| crystal | case | functional | remark | result |
|---|---|---|---|---|
| normal Ga–O bond near the HfO2/GaN interface on the (0001) face | 0.0 Å into the GaN from interface 1, the Ga face, (0001), of GaN against HfO2, total charge 0, reaction: among the atoms of Ga-O + H2, a step that breaks O-Hf, O-Hf, Hf-O, Hf-O, Hf-H, Hf-O, O-Hf and H-H and forms O-H, O-Hf, Hf-O, O-Hf, Hf-O, Hf-O, Hf-H and Hf-O | r2SCAN | one path at one site in one model; may include a change elsewhere in the stack; not checked against measurements | relative energy of the initial state (zero: separated neutral site and H2 gas molecule) 0.98 eV; relative energy of the final state (zero: separated neutral site and H2 gas molecule) 0.88 eV |
| amorphous In-Zn mixed oxide with a molar In-to-Zn ratio of 1:3 | O atom (bonded to 3 In; 3.06 Å from the defect) at an O vacancy with one H 2.4 Å away (charge -1; as H on metal; the missing O was bonded to 1 In and 3 Zn; the metals nearest to the vacant site are In at 1.7 Å, Zn at 1.8 Å, Zn at 2.0 Å, Zn at 2.3 Å and In at 3.3 Å) | r2SCAN | such values missed their lab check; a learned potential made the glass; it may ionize in a larger cell; metals trap two of the electrons, and in HSE06 such forms are almost never as stable as charge +1 | ¹⁷O NMR quadrupolar coupling parameter C_Q 4.67 MHz; η_Q 0.81 |
| α-cristobalite SiO2(101) with 4.9 single silanols per nm² | reaction O-SiH(NMe2)(OH)* + H2O → O-SiH(OH)2* + HNMe2 (co-reactant's ligand exchange; following O-H* + SiH(NMe2)3 → O-SiH(NMe2)2* + HNMe2 and then O-SiH(NMe2)2* + H2O → O-SiH(NMe2)(OH)* + HNMe2; the grafted Si is bonded to one O of the surface), 1.63 nm² cell | rev-vdW-DF2//r2SCAN+rVV10 | not checked against measurements; the by-product is still bonded | E(adsorbed products before desorption) − E(separated reactants) -0.23 eV; gaseous product desorption energy 0.32 eV |
| gaseous CrOCl3 | name: trichlorooxochromium | binary-encounter-Bethe (BEB) theory on G0W0 levels//ωB97X-D3(BJ) | not checked against measurements | k_iz (Maxwellian, T_e = 2 eV) 2e-16 m³/s; k_iz (Maxwellian, T_e = 3 eV) 2.1e-15 m³/s; k_iz (Maxwellian, T_e = 5 eV) 1.6e-14 m³/s; k_iz (Maxwellian, T_e = 10 eV) 9.4e-14 m³/s |
| amorphous InGaZnO4 with 6.9 OH per nm² | gain peak (mostly the O-H stretch of OH bonded to Al and In) in the infrared difference spectrum (after less before, reacting groups only, field normal to the surface, 20 cm-1 line width) of the step O-H* + AlMe3 → O-AlMe2* + CH4, 1.2 nm² cell | r2SCAN+rVV10 | such values missed their lab check in r2SCAN+rVV10; one small patch, and a learned potential made the glass; the product may have lower forms | ν̃_harm 3839 1/cm |
| amorphous In-Ga-Zn oxide (In:Ga:Zn = 3:1:2) | O atom (bonded to 3 In and 1 Zn; to 2 In, 1 Ga and 1 Zn without the defect; 3.72 Å from the defect) at interstitial H (charge +1; as a hydroxyl; nearest metals Zn at 2.4 Å, Zn at 2.5 Å, Zn at 2.7 Å, Zn at 2.8 Å and Ga at 3.1 Å) | r2SCAN | not checked against measurements; a learned potential made the glass; without the cell's charged background, about 0.2 eV higher per unit of positive charge; with the core hole its sign may differ | O 1s binding energy shift without final-state effects, relative to the O average in the defect-free film 0.15 eV; initial-state O 1s core-level binding energy shift relative to the same atom in the defect-free structure 0.60 eV |
| bare Ru(0001) surface | band of the skeletal bend at C bonded to Co, O and three Ru (one mode per cell) at the reacting site after the step CoCp(CO)2 → Co(C5H5)(CO)* + CO*, cell covering 1.0 square nanometres | r2SCAN+rVV10 | not checked against measurements; the product may have lower forms | IR intensity per cell with the field normal to the surface 0.0 km/mol |
| amorphous In-Ga mixed oxide with a molar In-to-Ga ratio of 1:1 | O atom (bonded to 1 In and 2 Ga; 2.92 Å from the defect) at an O vacancy with one H 2.1 Å away (charge -1; as H on metal; the missing O was bonded to 1 In and 2 Ga; the metals nearest to the vacant site are Ga at 1.4 Å, In at 1.7 Å, Ga at 2.5 Å, Ga at 3.4 Å and Ga at 3.4 Å) | LAK on r2SCAN geometries | such values missed their lab check; a learned potential made the glass; the structure isn't a minimum in HSE06; metals trap two of the electrons, and in HSE06 such forms are almost never as stable as charge +1; the sign means little, as η is near 1 | ¹⁷O NMR quadrupolar coupling parameter C_Q -3.47 MHz |